First-principles data

monoclinic RuPtInSb (Cm, #8), biaxially strained by -1.2% in the (001) plane | r2SCAN meta-GGA | volume per atom: 19.0 Å^3/atom
MgGa2N2 (R-3m) | PBE+D3 | volume per atom: 11.9 Å^3/atom
AgCu3Ni2Sn2 (Amm2), -3% biaxial strain in the (010) plane | DFT (PBE) | volume per atom: 14.7 Å^3/atom
trigonal In$_{2}$PAs (P3m1, #156) | PET-MAD-S 1.6+D3(BJ) (machine-learned potential) | volume per atom: 26.6 Å^3/atom